DFT results

Au5Sn (R32), +4.5% shear strain between [0001] and [1-100] | r²SCAN | R(589 nm) 72.40 % | index of refraction n for 589 nm light 1.704 | 589 nm extinction coefficient 4.169 | 193 nm extinction coefficient 1.682
NbFeGa₅ (P4/mmm), on the lattice of ZrFeGa5 | PBEsol | R(589 nm) 48.51 % | index of refraction n for 589 nm light 3.168 | 589 nm extinction coefficient 2.691 | index of refraction n for 193 nm light 1.109 | 193 nm extinction coefficient 2.959
TaMoN (P4/nmm), -2% uniaxial strain along [001] | r²SCAN | R(589 nm) 46.33 % | index of refraction n for 589 nm light 3.561 | 589 nm extinction coefficient 2.395 | index of refraction n for 193 nm light 1.795 | 193 nm extinction coefficient 2.837
Lu₃ScSb₄ (Pm3̄m), +3% uniaxial strain along [111], other dimensions held | PBEsol | R(589 nm) 44.92 % | index of refraction n for 589 nm light 3.615 | index of refraction n for 193 nm light 1.478 | 193 nm extinction coefficient 2.074